r2SCAN meta-GGA predicts that Li2YMnSe4 [P2/m] has a closest Mn–Se contact distance of 2.63 Å, a closest Li–Se contact distance of 2.69 Å and a closest Y–Se contact distance of 2.82 Å.